First-principles data

the reaction Ru(Me-amd)2(CO)2* → Ru(CH3NC(CH3)NCH2)(Me-amd)(CO)2* + H* on Ru(0001) precovered with 3.8 NH per nm², 1.59 nm² cell, Me-amd: N,N'-dimethylacetamidinate | r2SCAN+rVV10//rev-vdW-DF2 (remark: the same calculation in rev-vdW-DF2 missed its lab check on clean surfaces' barriers; the clean surface was searched harder than the layer) | change in transition-state energy from the clean surface, with both energies relative to the gas 1.14 eV
the reaction H2O2* → OOH* + H* on Rh(111) precovered with 1.9 acac per nm², 1.57 nm² cell, acac: acetylacetonate | rev-vdW-DF2 (remark: this method missed its lab check on clean surfaces' barriers; only an estimate, as no saddle converged; a reactant or product has no intact minimum; the clean surface's value is doubtful; the clean surface's cell may differ in width; further bonds break past the saddle) | change in transition-state energy from the clean surface, with both energies relative to the gas -0.10 eV